First-principles data

* Ge(100)-(2×1), with one OH and one H on each dimer, and every OH on the same side of the row, etch step (*Ge)2(*GeH)Ge(OH) + HF(g) + H2O(g) → (*Ge)(*GeH)GeF(OH) + *GeH + H2O(g) (HF breaking the Ge-Ge back bond, with H2O as the proton's relay), at the Ge that starts bonded to O at 1.80, Ge at 2.44, Ge at 2.45 and Ge at 2.52 Å, whose 2.44 Å bond breaks, 1.28 nm² cell: HSE06-D3(BJ)//r2SCAN+rVV10 (remark: its k-points omit Γ, so the gap may be too wide) calculated thin-slab bandgap (before the etch step, surface states included) 1.77 eV, HOMO level of the slab before the etch step (E_vac = 0) -5.31 eV, position of the slab's lowest empty level prior to reaction, with the vacuum level set to zero -3.54 eV, calculated electronic gap of the thin slab model at the TS geometry, counting surface states 1.64 eV, calculated gap between the highest occupied and lowest unoccupied levels of the thin slab, surface states included, after the step and loss of any gaseous product 1.79 eV, highest occupied energy level of the slab relative to vacuum after the reaction step and removal of any gaseous product -5.67 eV
* non-crystalline Si3N4 with surface concentrations [NH2] = 4.3 nm⁻² and [NH] = 4.3 nm⁻², etch step (*N)2(*NH)SiF + HF(g) + HF(g) → (*N)(*NH)SiF2 + *NH + HF(g) (HF breaking the Si-N back bond (to *N), with a second HF as the proton's relay), at the Si atom initially bonded to one F (1.61 Å) and three N (1.70, 1.78, 1.82 Å), 1.78 Å bond cleaved, 1.16 nm² surface cell: HSE06-D3(BJ)//r2SCAN+rVV10 (remark: its edge-sharing tetrahedra may be unusually reactive; one patch of a glass that a learned potential made; one site of one small amorphous model; the surface is metastable, as it has a lower form) calculated gap between the highest occupied and lowest unoccupied levels of the thin slab, surface states included, after the step and loss of any gaseous product 4.58 eV, highest occupied energy level of the slab relative to vacuum after the reaction step and removal of any gaseous product -5.47 eV, lowest unoccupied orbital energy ε_LUMO of the slab relative to E_vac (post-step, any volatile product removed) -0.89 eV